Formula, Space group, System, Theory, Remark, Result
monoclinic O2Zr, -, "vacancy-niobium pair (VZr–NbZr), charge -3, atom: Nb with 7 O at 1.81 to 2.40 Å, part of the defect", PBEsol ΔSCF on r2SCAN geometries, "such values missed their lab check, which had only other elements", core-level Nb 3d binding-energy shift (relative to Nb on Zr's site at charge +1) -1.08 eV
Cl-doped anatase TiO2 (I41/amd) with 0.781% of the O sites substituted (4.6×10²⁰ cm⁻³), -, "periodic array of neutral dopants, at the undoped r2SCAN lattice, site symmetry m", r2SCAN, "not checked against measurements; another form is close in energy, and other methods may prefer it", change from spin-orbit coupling in the Fermi level's depth in the band (undoped host with as many electrons in rigid bands) 0.000 eV
the gas-phase ion-pair formation e⁻ + MoCl5(OSiMe3) → MoCl5⁻ + OSiMe3⁺ (rearranged) + e⁻, -, -, r2SCAN-D4//ωB97X-D3(BJ), not checked against measurements, thermochemical threshold energy at 0 K 5.01 eV
the aqueous cleavage of the Si-O bond of Si(OH)3-OSiH3 (a cluster model of SiO2) by H3PO4, -, "3 further explicit waters, etchant at 1 mol/L, associative path", ωB97M-V/SMD//B3LYP-D4, this method missed its lab check, Gibbs energy of the reactant complex relative to the separated reactants (25 °C) 15.0 kJ/mol
amorphous In-Ga-Zn-O (In:Ga:Zn = 5:1:6), -, "Zn atom (bonded to 5 O at 2.03 to 2.08 Å) (the lower in coupling of 2 such), defect-free, quenched sample 5", LAK on r2SCAN geometries, such values missed their lab check; a learned potential made the glass, quadrupole coupling C_Q of ⁶⁷Zn -10.4 MHz
MoP, P-6m2, "niobium diffusion by exchange with a vacancy, on Mo's site, paired with a vacancy of Mo", optB86b-vdW on r2SCAN geometries, not checked against measurements; a structure wasn't relaxed in its final electronic state, solute-vacancy binding energy (positive if they attract) 0.01 eV
GaN, -, "magnesium-aluminum pair (MgGa–AlGa), charge 0, spin 1/2, about C1 symmetry, nucleus: N with 3 Ga at 1.90 to 1.91 Å and 1 Mg at 2.05 Å, with the most spin", HSE06, may not be the lowest state of this charge; not fully relaxed; the cell is far too small for this state, net p spin on the atom (in its PAW sphere) 0.042 electrons
rutile GeO2 (P42/mnm) with W on 2.08% of the Ge sites (7.5×10²⁰ cm⁻³), -, "periodic array of neutral dopants, at the undoped r2SCAN lattice, site symmetry mmm, no spin-orbit coupling", LAK on r2SCAN geometries, "not checked against measurements; another form is close in energy, and other methods may prefer it; one dopant per cell can't show mixed charge states", number of free carriers per dopant in the host's bands 0.00
Ni substituting for Ti at the coincidence interface of C54 TiSi2(001) with Si-terminated 3C-SiC(111), -, "substituting for Ti 1.7 Å from the interface plane, one solute atom per 0.59 nm², matched at 3:7 surface cells, rotated by 10.7°, SiC strained by 1.6% and 1%, with a the shortest axis and c the longest", r2SCAN, "not checked against measurements; an idealized interface, with no sites tried inside the SiC", segregation energy from a substitutional site in bulk TiSi2 (negative if bound) -1.25 eV
amorphous In-Ga-Zn-O (In:Ga:Zn = 3:1:2), -, "O atom (bonded to 2 In and 2 Zn; 3.26 Å from the defect) at an O vacancy (charge 0; the missing O was bonded to 3 In and 1 Ga; nearest metals In at 1.9 Å, In at 2.1 Å, In at 2.3 Å, Ga at 2.9 Å and Zn at 3.3 Å)", r2SCAN, such values missed their lab check; a learned potential made the glass, quadrupole coupling C_Q of ¹⁷O 1.72 MHz; field-gradient asymmetry η 0.75
a-Ga-Zn-O (cation ratio Ga:Zn = 1:5), -, "O atom (bonded to 2 Ga and 1 Zn; 3.00 Å from the defect) at an O vacancy holding two H (charge +2; as one H on metal and a hydroxyl; the missing O was bonded to 1 Ga and 3 Zn; nearest metals Ga at 1.8 Å, Zn at 1.9 Å, Zn at 2.5 Å, Ga at 3.2 Å and Zn at 3.2 Å)", HSE06 on r2SCAN geometries, such values missed their lab check; a learned potential made the glass, quadrupole coupling C_Q of ¹⁷O 5.18 MHz
interstitial Au in amorphous HfO2, -, "charge +2, Fermi level at mid-gap, mean over cells' lowest sites", HSE06 on r2SCAN geometries, not checked against measurements; a learned potential made the glass; the glass settled further in some cells; this method may prefer other sites, solution energy (against a free Au atom) 0.83 eV